GaAl2BAs4 in P3m1 by PET-MAD-S 1.6 (machine-learned potential) -> lowest q = 0 optical phonon frequency ν_opt (minus sign if imaginary) 62.04 1/cm, average κ_L at room temperature 26.54 W m⁻¹ K⁻¹, phonon thermal conductivity κ_ph in the plane normal to c at room temperature 28.69 W m⁻¹ K⁻¹, lattice contribution to the c-axis thermal conductivity at room temperature 22.24 W m⁻¹ K⁻¹, isotopically pure lattice thermal conductivity κ_pure at room temperature, averaged over x, y and z 26.84 W m⁻¹ K⁻¹
Nb5Cu in P4/mmm by PET-OMat-S (machine-learned potential) -> lowest q = 0 optical phonon frequency ν_opt (minus sign if imaginary) 69.14 1/cm
TaV2SiC4 in P3m1 by HSE06 -> computed band gap E_g 0.00 eV
Mg2SiGeAs4 in I-4 by LDA -> computed band gap E_g 1.08 eV